Computed values

- monoclinic ordered Sn0.75Ge0.25Se2 (P2/m), two-dimensional crystal, number of layers: 2: r2SCAN+D3(BJ) average nearest-neighbor distance ⟨dNN⟩ 2.647 Å, distance between the outermost atomic planes 9.476 Å, mean interlayer d-spacing 6.221 Å
- tetragonal Co2Pd (I4/mmm), (110) facet, slab thickness = 7.4 Å: PBEsol average nearest-neighbor distance ⟨dNN⟩ 2.388 Å, separation of the film's two opposite outermost atomic planes 5.750 Å, minimum distance between any two atoms 2.287 Å
- hexagonal ordered In0.5Ga0.5Se (P63mc), two-dimensional crystal, number of layers: 3: PBE+D3(BJ) average nearest-neighbor distance ⟨dNN⟩ 2.572 Å, distance between the outermost atomic planes 21.54 Å, mean interlayer d-spacing 8.207 Å
- HfWN2 (P-6m2), (11-20) surface, 7.3 Å film: PBEsol average nearest-neighbor distance ⟨dNN⟩ 2.107 Å, separation of the film's two opposite outermost atomic planes 5.997 Å, minimum distance between any two atoms 1.998 Å
- TaVN2 (P-6m2), (11-20) surface, 8.6 Å film: PBE average nearest-neighbor distance ⟨dNN⟩ 2.050 Å, separation of the film's two opposite outermost atomic planes 7.160 Å, minimum distance between any two atoms 1.925 Å
- rhombohedral TaS2 (tantalum disulfide) (R-3m), two-dimensional crystal, number of layers: 4: PBE+D3(BJ) average nearest-neighbor distance ⟨dNN⟩ 2.466 Å, distance between the outermost atomic planes 20.77 Å, mean interlayer d-spacing 5.891 Å
- orthorhombic WFeCo2P2 (Pmn21), (100) facet, slab thickness = 7.2 Å: PBEsol average nearest-neighbor distance ⟨dNN⟩ 2.228 Å, separation of the film's two opposite outermost atomic planes 5.679 Å, minimum distance between any two atoms 2.152 Å
- orthorhombic SrCuO2 (Cmcm), (001) facet, slab thickness = 8.0 Å: PBE average nearest-neighbor distance ⟨dNN⟩ 2.037 Å, separation of the film's two opposite outermost atomic planes 6.132 Å, minimum distance between any two atoms 1.875 Å
- face-centered cubic nickel, (001) facet, slab thickness = 12.1 Å: PBEsol average nearest-neighbor distance ⟨dNN⟩ 2.424 Å, separation of the film's two opposite outermost atomic planes 10.30 Å, minimum distance between any two atoms 2.406 Å
- α-molybdenum disilicide (I4/mmm), (001) facet, slab thickness = 11.7 Å: LDA average nearest-neighbor distance ⟨dNN⟩ 2.527 Å, separation of the film's two opposite outermost atomic planes 10.14 Å, minimum distance between any two atoms 2.480 Å
- monoclinic ordered MoS1.5Se0.5 (P21/m), two-dimensional crystal, number of layers: 1: rev-vdW-DF2 average nearest-neighbor distance ⟨dNN⟩ 2.427 Å, distance between the outermost atomic planes 3.295 Å, a 3.198 Å, length of lattice vector b 5.533 Å
- monoclinic MgCd2ZnTe4 (Cm), (010) facet, slab thickness = 11.5 Å: PBE average nearest-neighbor distance ⟨dNN⟩ 2.736 Å, separation of the film's two opposite outermost atomic planes 9.793 Å, minimum distance between any two atoms 2.619 Å